Simulation summary

Q: What does PBEsol + non-self-consistent spin-orbit coupling on rescaled r2SCAN geometries give for a freestanding 1.13 nm (112) film of niobium arsenide [I4_1md] (asymmetric slab of 10 atomic layers, ordered H adlayer of 3.2 atoms/nm² on the Nb-terminated top surface, T = 300 K, transport along [11-1]) (remark: not checked against measurements; functionals differ widely on its moments)?
A: The Sharvin conductance per width GSh/W at a Fermi-level offset of -0.2 eV is 1.80 G₀/nm, the Sharvin conductance per width GSh/W at a Fermi-level offset of -0.1 eV is 2.62 G₀/nm, the Sharvin conductance per width GSh/W at a Fermi-level offset of +0.1 eV is 3.18 G₀/nm and the Sharvin conductance per width GSh/W at a Fermi-level offset of +0.2 eV is 2.72 G₀/nm.